DFT-r2SCAN run on TiNbO3N (space group P21) finished: electronic dielectric permittivity εel (r2SCAN meta-GGA) = 7.87
DFT-r2SCAN run on AgAu2Na3Se3 (space group C2/m) finished: electronic dielectric permittivity εel (r2SCAN meta-GGA) = 4.89
DFT-r2SCAN run on AlBaO6TiY (space group Cm) finished: electronic dielectric permittivity εel (r2SCAN meta-GGA) = 4.74
DFT-r2SCAN run on BiGaO3 (space group Pc) finished: electronic dielectric permittivity εel (r2SCAN meta-GGA) = 5.04
DFT-r2SCAN run on CaPb4Te5 (space group I4/m) finished: electronic dielectric permittivity εel (r2SCAN meta-GGA) = 17.17
DFT-r2SCAN run on BeP2 (space group Pna21) finished: electronic dielectric permittivity εel (r2SCAN meta-GGA) = 8.42
DFT-r2SCAN run on Br3OTa (space group I4/mmm) finished: electronic dielectric permittivity εel (r2SCAN meta-GGA) = 3.28
DFT-r2SCAN run on BBaFO3Zn (space group P-6) finished: electronic dielectric permittivity εel (r2SCAN meta-GGA) = 2.90
DFT-r2SCAN run on TiO2 (space group Pbcn) finished: electronic dielectric permittivity εel (r2SCAN meta-GGA) = 6.88 [experiment: TiO2 (rutile, P42/mnm): electronic permittivity = 7 (single crystal, direction not clearly stated)]
DFT-r2SCAN run on Mg2O12Zr5 (space group P-1) finished: electronic dielectric permittivity εel (r2SCAN meta-GGA) = 4.36
DFT-r2SCAN run on LiMo2NaO12V2 (space group Cm) finished: electronic dielectric permittivity εel (r2SCAN meta-GGA) = 4.21
DFT-r2SCAN run on B2C2LiNa (space group P6_3/mmc) finished: electronic dielectric permittivity εel (r2SCAN meta-GGA) = 8.57
DFT-r2SCAN run on Sr3Zr2Ti(BO3)6 (space group P-1) finished: electronic dielectric permittivity εel (r2SCAN meta-GGA) = 3.37
DFT-r2SCAN run on cubic BaO3Zr finished: electronic dielectric permittivity εel (r2SCAN meta-GGA) = 4.48 [experiment: electronic permittivity = 4]
DFT-r2SCAN run on Li2Te2Zn (space group Fdd2) finished: electronic dielectric permittivity εel (r2SCAN meta-GGA) = 6.18
DFT-r2SCAN run on Na2S3 (space group Cm) finished: electronic dielectric permittivity εel (r2SCAN meta-GGA) = 4.24